We ran DFT (r2SCAN) on a Ti atom (bonded to 3 N at 2.05 to 2.09 Å and 3 O at 2.13 to 2.18 Å; bonded to the added O; in the electrode's outer plane that the polarization points towards) at interstitial O (1.2 Å outside the electrode's outer plane that the polarization points towards) in a stack of orthorhombic Hf0.5Zr0.5O2 between TiN(111) electrodes with 5.6 more O per nm² (remark: one small model of the interface; the oxide has a head-to-head domain wall; includes a wider rearrangement of the stack; atoms move off their sites) and found that its Bader partial charge q of titanium (ground state) is 1.78 e.
We ran rev-vdW-DF2 on an ordered monolayer of the phosphonic acid C18H39O3P (R-PO(OH)2 → RPO3* + H2, R = octadecyl) on bare Ir(111) substrate (4.49 molecules per nm², 2 per cell) and found that its tail gauche bond count is 0 per cell, its mean count of surface attachment bonds is 3 per molecule and its average length of the bonds between the molecule's oxygen and surface iridium is 2.06 Å.
We ran DFT (r2SCAN) on the Sb-for-Si substitution at the coincidence interface of Ta-terminated TaN(0001) (WC structure type) on Pnma NiSi(010) (one solute atom per 1.42 nm², matched at 5:19 surface cells, rotated by 7.4°, TaN strained by 3.5% and -3%) (remark: not checked against measurements; an idealized interface, with no sites tried inside the TaN) and found that its segregation energy at the most stable site, relative to a substitutional site in bulk NiSi (negative = favorable segregation) is -0.42 eV.
We ran ωB97X-D3(BJ) on the gas-phase formation of VH(O)Cl2 and SiHCl3 from VOCl3 and SiH2Cl2 via ligand exchange and found that its V–Cl bond distance (reacting bond, first reactant) is 2.12 Å, its Mayer bond order in reactant 1 of the V–Cl bond involved in the reaction is 1.12, its first reactant's Hirshfeld charge on vanadium is 0.45 e, its length of the silicon–hydrogen bond that reacts in the second reactant is 1.47 Å, its Mayer bond index for the Si-H bond that reacts in the second reactant is 0.94 and its Hirshfeld charge at the Si center of the second reactant is 0.35 e.